At the r2SCAN level, a Sb atom occupying a Sn lattice site (SbSn) in CrSnO2 (P6_3/mmc) (1 in 8) shows a density of states within about 0.4 eV of the Fermi level of 0.107 states/eV per atom, a spin polarisation near the Fermi level of 4.36 %, a net spin moment of the cell of 23.79 μB and a largest spin moment on one atom of 2.634 μB.
According to LDA, a (10-10)-oriented La3AgAl3Ge2 surface (P-62m) (6.3 Å film) has a work function of 2.8 eV.